Computed values

| Formula | Space group | Method | Net moment [μB per atom] |
|---|---|---|---|
| sodium bichromate (Na2Cr2O7) | C2/m, #12 | DFT-r2SCAN | 0.0 |